Computed values

With r²SCAN+rVV10, we obtain for amorphous Sb57Ge13Se30 (remark: a learned potential made the glass; its conductivities tend to be high) a Cahill-Watson-Pohl minimum thermal conductivity at T = 300 K of 0.31 W/(m·K), a high-temperature minimum thermal conductivity (Cahill model) of 0.31 W/(m·K), a longitudinal sound velocity of 2.59 km/s and a transverse sound velocity of 1.43 km/s.

With r²SCAN+rVV10, we obtain for melt-quenched amorphous Ge0.3Te0.5S0.2 (remark: a learned potential made the glass; its conductivities tend to be high) a Cahill-Watson-Pohl minimum thermal conductivity at T = 300 K of 0.26 W/(m·K), a high-temperature minimum thermal conductivity (Cahill model) of 0.27 W/(m·K), a longitudinal sound velocity of 2.32 km/s and a transverse sound velocity of 1.26 km/s.

Calculations on melt-quenched amorphous Y0.51Zr0.29Lu0.12Ti0.08O1.685 with r²SCAN+rVV10 (remark: a learned potential made the glass) yield a Cahill-Watson-Pohl minimum thermal conductivity at T = 300 K of 0.99 W/(m·K), a high-temperature minimum thermal conductivity (Cahill model) of 1.1 W/(m·K), a longitudinal sound velocity of 5.69 km/s and a transverse sound velocity of 2.94 km/s.

Calculations on melt-quenched amorphous Zn0.52Si0.3W0.18O1.66 with r²SCAN+rVV10 (remark: a learned potential made the glass) yield a Cahill-Watson-Pohl minimum thermal conductivity at T = 300 K of 0.80 W/(m·K), a high-temperature minimum thermal conductivity (Cahill model) of 0.87 W/(m·K), a longitudinal sound velocity of 4.30 km/s and a transverse sound velocity of 2.25 km/s.

Calculations on amorphous As33Se67 with r²SCAN+rVV10 (remark: a learned potential made the glass; its conductivities tend to be high) yield a Cahill-Watson-Pohl minimum thermal conductivity at T = 300 K of 0.25 W/(m·K), a high-temperature minimum thermal conductivity (Cahill model) of 0.26 W/(m·K), a longitudinal sound velocity of 2.14 km/s and a transverse sound velocity of 1.12 km/s.

Calculations on melt-quenched amorphous Zr0.6La0.4O1.8 with r²SCAN+rVV10 (remark: a learned potential made the glass) yield a Cahill-Watson-Pohl minimum thermal conductivity at T = 300 K of 0.88 W/(m·K), a high-temperature minimum thermal conductivity (Cahill model) of 0.98 W/(m·K), a longitudinal sound velocity of 5.15 km/s and a transverse sound velocity of 2.63 km/s.

Calculations on melt-quenched amorphous Al0.5Si0.34B0.16O1.67 with r²SCAN+rVV10 (remark: a learned potential made the glass) yield a Cahill-Watson-Pohl minimum thermal conductivity at T = 300 K of 1.2 W/(m·K), a high-temperature minimum thermal conductivity (Cahill model) of 1.4 W/(m·K), a longitudinal sound velocity of 6.07 km/s and a transverse sound velocity of 3.60 km/s.

Calculations on melt-quenched amorphous Al0.86La0.08Y0.06OxNy (N/(N+O) = 0.3) with r²SCAN+rVV10 (remark: a learned potential made the glass) yield a Cahill-Watson-Pohl minimum thermal conductivity at T = 300 K of 1.3 W/(m·K), a high-temperature minimum thermal conductivity (Cahill model) of 1.7 W/(m·K), a longitudinal sound velocity of 7.43 km/s and a transverse sound velocity of 4.08 km/s.

Calculations on melt-quenched amorphous In0.5Ga0.31W0.19O1.785 with r²SCAN+rVV10 (remark: a learned potential made the glass) yield a Cahill-Watson-Pohl minimum thermal conductivity at T = 300 K of 0.82 W/(m·K), a high-temperature minimum thermal conductivity (Cahill model) of 0.90 W/(m·K), a longitudinal sound velocity of 4.45 km/s and a transverse sound velocity of 2.29 km/s.

With r²SCAN+rVV10, we obtain for melt-quenched amorphous Si0.75Ca0.25OxNy (N/(N+O) = 0.18) (remark: a learned potential made the glass) a Cahill-Watson-Pohl minimum thermal conductivity at T = 300 K of 1.1 W/(m·K), a high-temperature minimum thermal conductivity (Cahill model) of 1.3 W/(m·K), a longitudinal sound velocity of 6.20 km/s and a transverse sound velocity of 3.47 km/s.

Calculations on melt-quenched amorphous Zr0.66Sc0.22Al0.06Nb0.06O1.89 with r²SCAN+rVV10 (remark: a learned potential made the glass) yield a Cahill-Watson-Pohl minimum thermal conductivity at T = 300 K of 1.1 W/(m·K), a high-temperature minimum thermal conductivity (Cahill model) of 1.3 W/(m·K), a longitudinal sound velocity of 6.28 km/s and a transverse sound velocity of 3.26 km/s.

Calculations on melt-quenched amorphous Zr0.74Hf0.2Si0.06O2 with r²SCAN+rVV10 (remark: a learned potential made the glass) yield a Cahill-Watson-Pohl minimum thermal conductivity at T = 300 K of 1.0 W/(m·K), a high-temperature minimum thermal conductivity (Cahill model) of 1.2 W/(m·K), a longitudinal sound velocity of 5.55 km/s and a transverse sound velocity of 2.92 km/s.

With r²SCAN+rVV10, we obtain for amorphous Sb35Ge13Se27Te25 (remark: a learned potential made the glass; its conductivities tend to be high) a Cahill-Watson-Pohl minimum thermal conductivity at T = 300 K of 0.27 W/(m·K), a high-temperature minimum thermal conductivity (Cahill model) of 0.27 W/(m·K), a longitudinal sound velocity of 2.34 km/s and a transverse sound velocity of 1.26 km/s.

Calculations on melt-quenched amorphous Ge28Se72 with r²SCAN+rVV10 (remark: a learned potential made the glass; its conductivities tend to be high) yield a Cahill-Watson-Pohl minimum thermal conductivity at T = 300 K of 0.25 W/(m·K), a high-temperature minimum thermal conductivity (Cahill model) of 0.25 W/(m·K), a longitudinal sound velocity of 2.17 km/s and a transverse sound velocity of 1.16 km/s.

With r²SCAN+rVV10, we obtain for melt-quenched amorphous C53H6O10Si31 (density 2.655 g/cm³) (remark: a learned potential made the glass) a Cahill-Watson-Pohl minimum thermal conductivity at T = 300 K of 1.6 W/(m·K), a high-temperature minimum thermal conductivity (Cahill model) of 2.5 W/(m·K), a longitudinal sound velocity of 9.85 km/s and a transverse sound velocity of 5.74 km/s.

With r²SCAN+rVV10, we obtain for melt-quenched amorphous Ge28Se49Te23 (remark: a learned potential made the glass; its conductivities tend to be high) a Cahill-Watson-Pohl minimum thermal conductivity at T = 300 K of 0.25 W/(m·K), a high-temperature minimum thermal conductivity (Cahill model) of 0.25 W/(m·K), a longitudinal sound velocity of 2.16 km/s and a transverse sound velocity of 1.18 km/s.